Q: What does GAM give for Sb substituting for S (next to 4 Zn) in Mg3Zn4S2Se5 (R3m) (1 in 6)?
A: The net spin moment of the cell is 1 μB and the largest spin moment on one atom is 0.227 μB.

Q: What does AM05 give for a neutral N vacancy in Al3BN2P2 (P-4m2) (64-atom cell)?
A: The net spin moment of the cell is 0.962 μB and the largest spin moment on one atom is 0.158 μB.

Q: What does rVV10 give for Re_Bi in GeBi₂Te₄ (R3̄m) (1 out of 8) (remark: doubtful)?
A: The net spin moment of the cell is 0.368 μB and the largest spin moment on one atom is 0.232 μB.

Task: estimate the r²SCAN+D3(BJ)-ATM result for Si_Ga (site 1 of 3) in In₃Ga₃Al₂P₈ (Pm) (1 out of 6) (remark: doubtful).
Answer: net spin moment of the cell 0.444 μB and largest spin moment on one atom 0.055 μB

Q: What does LMBJ give for v_Si⁰ in Zn₂GeSiN₄ (I4̄2m) (40-atom supercell)?
A: The net spin moment of the cell is 4 μB and the largest spin moment on one atom is 0.597 μB.

Task: estimate the DFT-r2SCAN result for Bi_Zn (site 2 of 2) in Zn₃WN₄ (Pmn2₁) (1 out of 12).
Answer: net spin moment of the cell 1 μB and largest spin moment on one atom 0.128 μB

Task: estimate the DFT-r2SCAN result for Sb_Ti in ramsdellite TiO₂ (Pnma) (Sb doping level: 6.25%).
Answer: net spin moment of the cell 1 μB and largest spin moment on one atom 0.203 μB

Q: What does SCAN+rVV10 give for As substituting for O (site 1 of 2) in Al2O3 (Pbcn) (1 in 24)?
A: The net spin moment of the cell is 1 μB and the largest spin moment on one atom is 0.313 μB.

Task: estimate the DFT-r2SCAN result for v_Bi⁰ in LiSrBi (Pnma) (24-atom supercell).
Answer: net spin moment of the cell 1 μB and largest spin moment on one atom 0.065 μB

Q: What does N12 give for Sb_Se (next to 2 Ba, 1 Ca and 3 Sr) in BaSr₂CaSe₄ (P2/m) (1 out of 16)?
A: The net spin moment of the cell is 0.999 μB and the largest spin moment on one atom is 0.245 μB.

Q: What does DFT-r2SCAN give for a neutral Cl interstitial in Cs2RbAlCl6 (Fm-3m) (30-atom cell)?
A: The net spin moment of the cell is 1 μB and the largest spin moment on one atom is 0.541 μB.

Q: What does HSE12s give for Si_N (6-fold site) in YZn₃N₃ (P6₃/mmc) (Si doping level: 16.7%) (remark: doubtful)?
A: The net spin moment of the cell is 0.125 μB and the largest spin moment on one atom is 0.063 μB.